DFT results

| crystal | case | functional | remark | intrinsic coercive field from the path's steepest slope (forward) [MV/cm] | intrinsic coercive field from the path's steepest slope (backward) [MV/cm] |
|---|---|---|---|---|---|
| charge-compensated Gd/Ce co-doped polar orthorhombic ZrO2 (Pca2_1) with Gd on 6.25% and Ce on 3.12% of cation sites and vacancies on 1.56% of O sites | stress-free, one quasi-random Zr29Gd2CeO63 cell, uniform polarization reversal with the polar and spacer layers swapping roles | DFT (LDA) | the same calculation in r2SCAN+rVV10 missed its lab check; real films switch at far lower fields | 7.8 | 5.9 |